Task: estimate the DFT (r2SCAN) result for orthorhombic Ca3O7V2 (Cmc21, orthorhombic).
Answer: cell volume per atom 11.5 Å3/atom

Task: estimate the r2SCAN+U result for triclinic Bi28Mo2O47 (P1, triclinic).
Answer: magnetic moment per atom 0.00 μB/atom

Experiment gives LiO3Ta (R3c) a band gap of 4.7 eV.
Q: What does hybrid DFT (HSE06) give for ilmenite-type LiO3Ta (R-3, rhombohedral)?
A: The calculated E_gap is 6.17 eV.

Task: estimate the DFT (r2SCAN) result for a (102)-oriented surface of tetragonal Cu7LiN16P8 (I-4, tetragonal) (remark: may be polar).
Answer: specific surface energy 1.69 J m-2

When Fe3C (Pnma) is measured, the saturation moment per atom is 1.2 μB (cementite, 291 K, average per Fe atom at 18 C).
Task: estimate the DFT (r2SCAN) result for cementite (Fe3C) (Pnma).
Answer: magnetic moment per atom 1.75 μB/atom

Task: estimate the r2SCAN+U result for orthorhombic Cu2O5Y2 (Pna21, orthorhombic) (remark: the magnetic order is undecided).
Answer: magnetic moment per atom 0.00 μB/atom

Q: What does hybrid DFT (HSE06) give for monoclinic Ge3N2Th4 (C2/m, monoclinic)?
A: The calculated E_gap is 0.00 eV.

Task: estimate the DFT (r2SCAN) result for a (111)-oriented surface of half-Heusler AsIrZr (F-43m, cubic) (remark: may be polar).
Answer: specific surface energy 1.79 J m-2

Experimentally, As2Cd (I4122) has a density of 5.86 g/cm³ (293 K).
Task: estimate the r2SCAN+rVV10 result for tetragonal As2Cd (I4122, tetragonal).
Answer: density 5.83 g/cm³, formation energy ΔE_cp relative to the most competing phases -25 meV per atom and E_coh 2.62 eV atom⁻¹

Task: estimate the r2SCAN+rVV10 result for rhombohedral In3Se2 (R-3m, rhombohedral).
Answer: density 6.33 g/cm³, formation energy ΔE_cp relative to the most competing phases 40 meV per atom, E_coh 3.15 eV atom⁻¹ and total DOS at the Fermi energy 0.24 per eV per atom

Q: What does r2SCAN+rVV10 give for monoclinic Co2Ir (Cm, monoclinic)?
A: The magnetic moment per atom is 1.44 μB/atom.

Task: estimate the DFT (r2SCAN) result for Cu4CdZnGe2S8 (P-42m).
Answer: E_form -0.54 eV atom⁻¹